Computed values

Within r2SCAN+rVV10, the reaction Hf(NMe2)4 → Hf(NMe2)3* + NMe2* (Hf(NMe2)4 = tetrakis(dimethylamido)hafnium) at a full inhibitor layer of trimethylamine (bound by NMe3 → C3H8N* + ½ H2; 3.4 per nm²) on W(110) (clean surface) (surface cell area 1.48 nm²) (remark: not checked against measurements; the inhibitors move aside, over an unknown barrier) is found to have an energy change of reaction from isolated reactants to adsorbed products of 2.07 eV.
Within r2SCAN+rVV10, a vacuum-separated Hf0.5Zr0.5O2 (001) slab containing 6 cation planes and constructed from the antipolar orthorhombic structure (space group Pbca) (indices defined for lattice constants 10.0, 5.2, 5.1 Å, hafnium and zirconium occupying alternate planes, double-sided adsorption with 5 H2O per side in a 53 Å² cell) (remark: not checked against measurements) is found to have an effective coordination number in cation layer 1 from the surface, averaged over both faces of 6.9, an effective coordination number in cation layer 2 from the surface, averaged over both faces of 6.8 and an effective coordination number in cation layer 3 from the surface, averaged over both faces of 6.9.
Ir(111) with adsorbed SiH2I2 and no other surface species or termination layer (coverage 0.98 × 10¹⁴ cm⁻², molecular state) was studied in r2SCAN+rVV10 (remark: this method missed its lab check; at best metastable, as a reacted form is lower in r2SCAN+rVV10), where its ΔE_ads (negative means binding) equals -1.33 eV.
An O(i) center in wurtzite aluminium nitride in P63mc (most favourable atomic arrangement for each defect charge) was studied in r2SCAN meta-GGA (remark: the same atoms are lower as another defect; not checked against measurements), where its minimum eigenvalue of the elastic dipole tensor P(q = +1), electron chemical potential at the VBM (positive for a defect that expands the host) equals 8.2 eV, its intermediate principal component of the defect elastic dipole in charge state +1, Fermi energy at the valence-band maximum, positive for a defect that expands the host equals 12.1 eV and its maximum principal elastic dipole, charge +1, E_F − E_VBM = 0 (positive for expansion) equals 21.4 eV.